First-principles data

Compound, Symmetry, Functional, Cell volume per atom [Å^3/atom]
indium tantalum nitride InTaN2, #129, DFT-r2SCAN, 15.3